Computed values

## trigonal In₃Al₃B₂N₈ (P3m1)
MACE-MPA-0 (machine-learned potential) results
volume: 11 Å³ per atom

## tetragonal Ca₂BiVO₆ (I4/m)
PET-OMat-S (machine-learned potential) results
volume: 13 Å³ per atom